Crystal, Space group, System, Theory, Remark, Result
NbNi14Zn, P4/mmm, "Ru substituting for Ni (site 4 of 5), 1 in 28", r2SCAN, -, substitution energy E_sub 0.52 eV
Ag2Cu7, Immm, "(110) surface, 6.3 Å film", r²SCAN+SOC, doubtful: it includes the strain energy of another functional's geometry, surface energy per unit area 1.34 J m-2